ZrSiGeO$_{6}$ (P2, No. 3) by LDA -> E$_{form}$ -2.81 eV per atom
KBiHf2O6 (Amm2) by SCAN (remark: doubtful: it includes the strain energy of another functional's geometry) -> E$_{form}$ -2.94 eV per atom